SiH₂I₂ on TaSi₂(10-12) with Si termination and an Br precoverage of 7.9 per nm², slab area 1.53 × 10⁻¹⁴ cm² per cell | rev-vdW-DF2 (remark: the surface itself rearranges; an adsorbed state may be short-lived; it may split as it lands; the layer has a lower arrangement that the search missed; may include a further rebuilding of the surface) | longest I–Si bond in the adsorbed species: 2.46 Å | length of the Si–H bond in the adsorbed state: 1.49 Å